r2SCAN+D3(BJ) predicts that SrTl (110) (space group Pm-3m) (14.2 Å thick) has a work function of 3.14 eV.

DFT-r2SCAN gives NbCuTe2 (001) (space group P2_1/m) (13.8 Å thick) a mean distance to the nearest neighbour of 2.585 Å, a distance between the film's outermost nuclei of 12.01 Å and a shortest distance between two atoms of 2.498 Å.

DFT-PBEsol gives the Co_Sn defect in fluorite-type PtSn2 (1 of 16 replaced) a density of states within about 0.4 eV of the Fermi level of 0.464 states/eV per atom, a spin polarisation near the Fermi level of -24.05 %, a net spin moment of the cell of 1.997 μB and a largest spin moment on one atom of 1.822 μB.

DFT-PBEsol predicts that WMoCrC3 (space group P3m1) has an elastic constant C33 of 892.8 GPa, an elastic constant C44 of 284.4 GPa, a Poisson's ratio (Hill average) of 0.219, a longitudinal speed of sound in a polycrystal of 8.248 km/s, a transverse speed of sound in a polycrystal of 4.946 km/s and an elastic Debye temperature of 767.2 K.